When LaV₃O₉ (1 0 0) [C222₁] is calculated with r²SCAN, the IP is 8.49 eV.
We ran r²SCAN on Cr₄SiSe₈ [F-43m] and found that its total magnetic moment per atom is 0.00 μB per atom.
When orthorhombic lutetium orthoaluminate is calculated with HSE06, the mean atomic volume is 9.9 Å³/atom.
We ran r²SCAN on BaZn2O3 [Immm] and found that its mean atomic volume is 13.3 Å³/atom.
When C₃H₈S₂ [P2₁/c] is calculated with evGW0 from r2SCAN, the evGW0 direct band gap is 7.25 eV.
We ran r²SCAN on Na₅GaGe₂ [Ibam] and found that its total magnetic moment per atom is 0.00 μB per atom.
We ran r2SCAN+U on Li2MnGeO4 [Pmn21] and found that its net magnetic moment per magnetic atom with unconstrained spin directions is 0.00 μ_B.
We ran r²SCAN on Fe₃ZnB₂ [C2/m] and found that its enthalpy of formation is -0.17 eV atom⁻¹.